Task: estimate the DFT (PBEsol) result for trigonal PdCo₇Ge₄ (P-3m1, #164).
Answer: density of states N(E) averaged over approximately E_F ± 0.4 eV 1.113 states/eV per atom

Q: What does DFT (PBEsol) give for Mn2IrCo2PdGa2 (P4mm)?
A: The density of states N(E) averaged over approximately E_F ± 0.4 eV is 0.539 states/eV per atom, the DOS spin polarization near E_F is 38.44 %, the max. atomic spin moment m_s is 3.323 μB and the ΔE vs. P-4m2 order is 60.82 meV/atom.

Q: What does rMS-RPBEl give for tetragonal TiMnFe₂Ir₂Al₂ (P-4m2, #115) (ordered P-4m2 structure with 100% unlike-atom pairs)?
A: The density of states N(E) averaged over approximately E_F ± 0.4 eV is 0.413 states/eV per atom, the DOS spin polarization near E_F is 93.08 % and the max. atomic spin moment m_s is 2.971 μB.

Task: estimate the HISS result for triclinic FePdSe₄ (P-1, #2).
Answer: density of states N(E) averaged over approximately E_F ± 0.4 eV 0.382 states/eV per atom

Task: estimate the DFT (PBEsol) result for monoclinic La₆As₃PSe₂ (C2/m, #12).
Answer: density of states N(E) averaged over approximately E_F ± 0.4 eV 0.323 states/eV per atom, isotropic shear modulus μ (Hill approximation) 42.38 GPa, VRH Young's modulus 107.0 GPa, Voigt-Reuss-Hill Poisson ratio ν_VRH 0.262, longitudinal wave velocity of the polycrystalline aggregate 4.602 km/s and shear sound speed (polycrystalline) 2.614 km/s

Q: What does DFT-LDA give for trigonal Ag₂Cu₇Sn₃ (P3m1, #156)?
A: The density of states N(E) averaged over approximately E_F ± 0.4 eV is 0.225 states/eV per atom.

Q: What does HSE06+D3(BJ) give for triclinic C₂₀H₂₀F₆O₄PS₁₂ (P-1, #2)?
A: The density of states N(E) averaged over approximately E_F ± 0.4 eV is 0.062 states/eV per atom.

Q: What does r²SCAN+SOC give for triclinic VMo₃B₄ (P-1, #2)?
A: The density of states N(E) averaged over approximately E_F ± 0.4 eV is 0.479 states/eV per atom.

Task: estimate the DFT (PBEsol) result for Ag3Au3In2 (C2) (+3% biaxial strain in the (001) plane, other dimensions held) (remark: doubtful).
Answer: density of states N(E) averaged over approximately E_F ± 0.4 eV 0.335 states/eV per atom and ΔE vs. the undeformed cell 22.70 meV/atom

Q: What does DFT (PBEsol) give for monoclinic Ti₆VAl₅ (P2/m, #10)?
A: The density of states N(E) averaged over approximately E_F ± 0.4 eV is 0.951 states/eV per atom.

Task: estimate the r²SCAN+SOC result for orthorhombic NbIrSi (Pnma, #62).
Answer: density of states N(E) averaged over approximately E_F ± 0.4 eV 0.343 states/eV per atom

Task: estimate the DFT (PBEsol) result for orthorhombic Ta₅WCo₆ (Immm, #71).
Answer: density of states N(E) averaged over approximately E_F ± 0.4 eV 0.944 states/eV per atom, isotropic shear modulus μ (Hill approximation) 62.08 GPa, VRH Young's modulus 172.1 GPa, Voigt-Reuss-Hill Poisson ratio ν_VRH 0.386, longitudinal wave velocity of the polycrystalline aggregate 4.772 km/s and shear sound speed (polycrystalline) 2.057 km/s

Task: estimate the hybrid DFT (HSE06) result for orthorhombic UReB₄ (Cmmm, #65).
Answer: density of states N(E) averaged over approximately E_F ± 0.4 eV 0.398 states/eV per atom

Q: What does hybrid DFT (HSE06) give for monoclinic Zr₂Pt₂Te₃Se₅ (Pm, #6) (+1.6% uniaxial deformation along [010])?
A: The density of states N(E) averaged over approximately E_F ± 0.4 eV is 0.109 states/eV per atom.

Q: What does DFT (PBEsol) give for orthorhombic Ga₂CrTeO₈ (Cmmm, #65) (-1.2% (001) biaxial strain)?
A: The density of states N(E) averaged over approximately E_F ± 0.4 eV is 0.180 states/eV per atom, the DOS spin polarization near E_F is 88.15 %, the max. atomic spin moment m_s is 1.952 μB and the mean in-plane stress σ_∥ (positive = tensile) is -4.431 GPa.

Task: estimate the rev-vdW-DF2 result for GeSi9C2 (P3m1) (on the lattice of SnSi9C2).
Answer: density of states N(E) averaged over approximately E_F ± 0.4 eV 0.130 states/eV per atom

Task: estimate the DFT (r2SCAN) result for trigonal TiTa₃Si₂C₆ (P3m1, #156).
Answer: density of states N(E) averaged over approximately E_F ± 0.4 eV 0.237 states/eV per atom

Q: What does AM05 give for Ba4TiRu3O12 (R-3m) (at 5 GPa)?
A: The density of states N(E) averaged over approximately E_F ± 0.4 eV is 0.477 states/eV per atom, the DOS spin polarization near E_F is -10.41 % and the max. atomic spin moment m_s is 0.643 μB.

Q: What does DFT (PBEsol) give for tetragonal YRu₄Si₆ (I-42m, #121)?
A: The density of states N(E) averaged over approximately E_F ± 0.4 eV is 0.365 states/eV per atom.

Task: estimate the DFT (r2SCAN) result for Nb6Pt7 (R-3m).
Answer: density of states N(E) averaged over approximately E_F ± 0.4 eV 0.829 states/eV per atom, isotropic shear modulus μ (Hill approximation) 85.00 GPa, VRH Young's modulus 228.7 GPa, elastic stiffness constant C11 439.9 GPa, elastic stiffness constant C12 173.1 GPa and elastic stiffness constant C13 138.8 GPa

Q: What does DFT (PBEsol) give for rhombohedral CuRh₅Al₉ (R3, #146) (at 3 GPa)?
A: The density of states N(E) averaged over approximately E_F ± 0.4 eV is 0.427 states/eV per atom.

Task: estimate the DFT (PBEsol) result for rhombohedral LiNi₅ (R32, #155) (FM spin arrangement).
Answer: density of states N(E) averaged over approximately E_F ± 0.4 eV 1.345 states/eV per atom, DOS spin polarization near E_F -57.61 % and max. atomic spin moment m_s 0.598 μB

Task: estimate the DFT (PBEsol) result for trigonal Sn₃Si₅C₆Ge₂ (P3m1, #156) (+1.6% (0001) biaxial strain).
Answer: density of states N(E) averaged over approximately E_F ± 0.4 eV 0.128 states/eV per atom

Q: What does mBEEF give for orthorhombic TiRuSi (Pnma, #62) (-4.5% (001) biaxial strain, out-of-plane dimension fixed)?
A: The density of states N(E) averaged over approximately E_F ± 0.4 eV is 0.442 states/eV per atom.

Task: estimate the hybrid DFT (HSE06) result for orthorhombic Ti₂FeIr₂PdZnGa (I2₁2₁2₁, #24) (+2.4% uniaxial deformation along [100]).
Answer: density of states N(E) averaged over approximately E_F ± 0.4 eV 0.349 states/eV per atom, DOS spin polarization near E_F 7.94 % and max. atomic spin moment m_s 2.702 μB

Q: What does SCAN+rVV10 give for tetragonal HfMnRhIr (P-42m, #111)?
A: The density of states N(E) averaged over approximately E_F ± 0.4 eV is 0.335 states/eV per atom, the DOS spin polarization near E_F is -4.45 % and the max. atomic spin moment m_s is 4.072 μB.

Task: estimate the MVS result for Fe3B (I-42m) (-1.2% biaxial strain in the (100) plane).
Answer: density of states N(E) averaged over approximately E_F ± 0.4 eV 0.531 states/eV per atom, DOS spin polarization near E_F -35.43 % and max. atomic spin moment m_s 2.525 μB

Q: What does DFT (r2SCAN) give for cubic SrMn₇O₁₂ (-3% (001) biaxial strain, out-of-plane dimension fixed) (remark: doubtful: two programs disagree under PBEsol)?
A: The density of states N(E) averaged over approximately E_F ± 0.4 eV is 0.145 states/eV per atom and the DOS spin polarization near E_F is 98.08 %.

Q: What does r²SCAN+rVV10 give for hexagonal magnesium nitride chloride (Mg₂NCl) (P-6m2, #187)?
A: The density of states N(E) averaged over approximately E_F ± 0.4 eV is 0.711 states/eV per atom.

Q: What does DFT (r2SCAN) give for CrPt2Al4 (R-3m)?
A: The density of states N(E) averaged over approximately E_F ± 0.4 eV is 0.170 states/eV per atom, the isotropic shear modulus μ (Hill approximation) is 90.85 GPa, the VRH Young's modulus is 228.6 GPa, the elastic stiffness constant C11 is 295.0 GPa, the elastic stiffness constant C12 is 108.2 GPa and the elastic stiffness constant C13 is 76.55 GPa.

Task: estimate the hybrid DFT (HSE06) result for trigonal Zr₃NbMg₂C₂ (P-3m1, #164) (ordered P3m1 structure with 0% unlike-atom pairs).
Answer: density of states N(E) averaged over approximately E_F ± 0.4 eV 0.506 states/eV per atom

Q: What does DFT (PBEsol) give for triclinic Zr₁₀CrW (P-1, #2) (-0.8% (001) biaxial strain)?
A: The density of states N(E) averaged over approximately E_F ± 0.4 eV is 1.351 states/eV per atom, the ΔE vs. the undeformed cell is 1.342 meV/atom and the mean in-plane stress σ_∥ (positive = tensile) is -1.302 GPa.